Crystal, Space group, Case, Method, Remark, Result
MoRu5, Amm2, "point defect Nb_Mo, 1/6 substitution", MACE-MPA-0 (machine-learned potential), -, substitution energy E_sub -0.13 eV
Rh4Pt, I4/m, "(001) surface, 7.6 Å film", DFT (PBEsol), -, work function Φ 5.36 eV
LaIrIn4, Pmma, "(001) surface, 22.3 Å film", HSE06 hybrid DFT, -, work function Φ 3.39 eV
NaAgF2, C2/m, "(1 0 0)-oriented surface, thickness t = 13.6 Å", HSE06 hybrid DFT, -, calculated min. direct gap 3.900 eV
CsHPtF6, C2, "point defect Fe_Pt, 1/4 substitution", HSE06 hybrid DFT, doubtful, calculated max. energy gap near E_F 1.517 eV
ScGa2AlO6, C2/c, "(0 0 1)-oriented surface, thickness t = 5.2 Å", DFT-LDA, -, ionization potential (IP) 7.37 eV
In3GaSe3S, Pm, "2D sheet, layer number N = 1", r2SCAN+D4, -, directionally averaged hole effective mass (harmonic mean) 3.687 m_e
Ba2CdAsP, Ima2, -, PET-OMat-S (machine-learned potential), -, "speed of sound (shear waves, polycrystal) 1.714 km/s; Debye temperature (elastic) 179.1 K"
Ta2O5 (tantalum(V) oxide), Cmcm, "point defect V_Ta^{×}, 42-atom host supercell, O-rich regime", r2SCAN meta-GGA, -, formation energy 4.97 eV
SrPdAgAs2, P4/nmm, "(1 0 0)-oriented surface, thickness t = 8.8 Å", HSE06 hybrid DFT, doubtful: it includes the strain energy of another functional's geometry, surface energy γ 0.80 J m⁻²
W6IrCo, Pm-3, "point defect Au_Ir, 1/4 substitution", DFT (PBEsol), doubtful, total magnetization of the cell 2.849 μ_B
SrTe2, I4/mcm, "(1 0 0)-oriented surface, thickness t = 13.8 Å", WC, -, EA 3.76 eV